Q: What does DD-PBE0+SOC give for rhombohedral Cs4BeAs2 (space group No. 166)?
A: The computed smallest direct gap is 2.188 eV.

Q: What does mTASK give for trigonal Pb5SnS4Se2 (space group No. 164) (+2.4% biaxial strain in the (11-20) plane)?
A: The computed smallest direct gap is 1.350 eV.